DFT results

GeSi2O6 (C2), +4.5% shear strain between [010] and [100] | GW (G0W0 from PBE) | calculated E_gap: 7.81 eV
Cl3Cs2GeI3 (R3m), -0.75% uniaxial strain along [0001] | HSE | calculated E_gap: 1.10 eV
HfO6Pb2Ti (P4/mmm), at 8 GPa | HSE | calculated E_gap: 2.81 eV
wurtzite GaAs (P63mc) | HSE06@PBE | calculated E_gap: 1.23 eV [expt.: GaAs (phase not stated): band gap 1.43 eV (E0 gap)]